Simulation summary

compound & symmetry & theory & result & experiment \\
\hline
cubic HfNbMn$_4$ & No. 216 & r2SCAN meta-GGA & C$_{11}$ 202 GPa; C$_{12}$ 33.0 GPa; C$_{44}$ 91.4 GPa & - \\
rhombohedral BP & No. 166 & r2SCAN shifted to the HSE06 gap & n(0) 2.95; electronic contribution to the dielectric constant 8.68; RI at 589 nm 3.10; long-wavelength birefringence 0.104; refractive-index anisotropy at 589 nm 0.128; optical absorption edge at 1 μm⁻¹ (direct transitions only) 3.50 eV & BP (F-43m): refractive index = 3, electronic permittivity = 7.8 (300 K) \\
monoclinic BaAg$_2$GeF$_8$ & No. 10 & r2SCAN meta-GGA & hole mass along the b-axis 3.3 m_0; m* of holes at 9° from the c-axis 28 m_0 & - \\
tetragonal AgZnGa$_2$ & No. 123 & r2SCAN meta-GGA & calculated VBM–CBM gap 0.00 eV & - \\
Gd2LuSbO7 & Imma & r2SCAN meta-GGA & modulus of the Gd atomic spin moment with SO coupling 6.83 μ_B & - \\
hexagonal DyCu₃Ga₂ & P6/mmm & r2SCAN meta-GGA & mean Dy Bader volume 17.2 Å^3; mean Cu Bader volume 15.3 Å^3; mean Ga Bader volume 15.1 Å^3 & - \\
orthorhombic NaHg & No. 63 & r2SCAN meta-GGA & number of electrons in occupied 5d states per Hg atom 10; Hg 5d-band center vs. E$_F$ (occupied states) -7.62 eV & - \\
Sc2CSb & R-3m & r2SCAN meta-GGA & reflectance at 450 nm 48 %; reflectance at 550 nm 50 %; reflectance at 633 nm 54 %; reflectance at 650 nm 55 % & - \\
Cs2NaInI4 & P2/m & r2SCAN+rVV10 & hole effective mass at 4° from the a axis 0.94 m_0; hole mass along the b-axis 2.2 m_0; hole mass 4° off the ab-plane normal 3.0 m_0 & - \\
triclinic Li$_2$PbUCl$_8$ & No. 2 & r2SCAN+U & effective mass of electrons at an angle of 6° to the crystallographic c axis 21 m_0 & - \\
tetragonal Ba$_4$CdIn & No. 123 & r2SCAN meta-GGA & imaginary part of the interband dielectric function at 0.5 eV 53; imaginary part of the interband dielectric function at 0.75 eV 32; imaginary part of the interband dielectric function at 1 eV 24; imaginary part of the interband dielectric function at 1.25 eV 18; imaginary part of the interband dielectric function at 1.5 eV 14; imaginary part of the interband dielectric function at 2 eV 8.4 & - \\
monoclinic MgSnAsP & No. 9 & r2SCAN+SOC & valence-band split-off energy 0.19 eV; valence-band spin splitting Δ$_v$ 0.00 meV; valence-band spin-splitting constant 0.19 eV Å; conduction-band spin splitting 0.00 meV; spin-splitting parameter α of the conduction band 0.18 eV Å & - \\